DFT results

| Compound | Case | Theory | Remark | Result |
|---|---|---|---|---|
| TiN(111), with a full layer of O in the places of the next N, and H on one O in three | Hf atom (bonded to 4 I, and to O of the surface) of intact adsorbed HfI4, coverage 1.08 per nm² | r2SCAN ΔSCF on r2SCAN+rVV10 geometries | not checked against measurements; an idealized termination; less sure for a transition metal in a compound | core-level Hf 4f7/2 binding-energy shift (relative to Hf bonded to 4 I in gaseous HfI4, after adding the adsorbate-free surface's work function) -3.15 eV; initial-state part of the Hf 4f7/2 shift (relative to Hf bonded to 4 I in gaseous HfI4, after adding the adsorbate-free surface's work function) -1.42 eV; final-state (screening) part of the Hf 4f7/2 shift (relative to Hf bonded to 4 I in gaseous HfI4, after adding the adsorbate-free surface's work function) -1.73 eV |
| an isolated pair of neutral Kr and Ir atoms | lowest electronic state found, relative to the separate atoms | scalar-relativistic Hartree-Fock | not checked against measurements; lacks spin-orbit coupling, which matters here | interaction energy (1.8 Å apart) 8.708 eV; interaction energy (2 Å apart) 4.471 eV; interaction energy (2.2 Å apart) 2.496 eV; interaction energy (2.4 Å apart) 1.413 eV; interaction energy (2.6 Å apart) 0.899 eV; interaction energy (2.8 Å apart) 0.636 eV |